r2SCAN+rVV10 predicts that ClF3 on hydroxylated α-Al2O3(0001) with 15.3 bridging OH per nm² (not dissociated, surface concentration 0.73E14 cm-2) has a shortest adsorbate–surface Cl–O distance of 2.17 Å, a min. d(H···F), H-bond with surface O-H as the donor of 1.84 Å and a largest Cl-F bond length change, adsorbed minus free molecule of 0.101 Å.